HSE06 gives the (110) surface of IrRh3 in Pmmm (6.6 Å film) a theoretical band gap of 0.00 eV.
HSE06 predicts that TiTa2Ru4Al(11-20) in R-3m (10.9 Å thick) has a theoretical band gap of 0.00 eV.
LAK gives PtPd3Te8 in C2/m a theoretical band gap of 0.00 eV.
PBEsol+DMFT gives the (100) surface of CaCoMnGe2 in I-4m2 (5.9 Å film) a theoretical band gap of 0.00 eV.
HSE12s predicts that the (110) surface of BaMg in P4/mmm (12.2 Å film) has a theoretical band gap of 0.00 eV.
MS-PBEl predicts that RhPtGe(110) in F-43m (8.1 Å thick) has a theoretical band gap of 0.00 eV.
HSE06 predicts that Tl8Al in C2/m has a theoretical band gap of 0.00 eV.
HSE06 predicts that Mg3ZnCd6S2Te8 in P1 has a theoretical band gap of 1.71 eV.
HSE06 predicts that the (11-20) surface of AuCrTe2 in R-3m (3.9 Å film) has a theoretical band gap of 0.00 eV.
PBEsol+DMFT gives YMn2B2(100) in I4/mmm (5.1 Å thick) a theoretical band gap of 0.00 eV.
r2SCAN predicts that Mn2AuN in R-3m has a theoretical band gap of 0.00 eV.
PBEsol+DMFT gives YFe4Ge2(100) in P42/mnm (10.7 Å thick) a theoretical band gap of 0.00 eV.
HSE06 predicts that a (100) thin film of ZrCoBC (around 10 Å in thickness, indices relative to the ordered structure's axes, outermost Co exchanged for Pt) has a theoretical band gap of 0.00 eV.
HSE06 gives the (010) surface of BaPdCl4 in Pbcn (6.2 Å film) a theoretical band gap of 3.16 eV.
HISS gives Ni3Ge(100) in I4/mmm (5.4 Å thick) a theoretical band gap of 0.00 eV.
HSE06 gives a 2D form of SnGe2Te3 in P3m1 (2 layers thick) a theoretical band gap of 0.00 eV.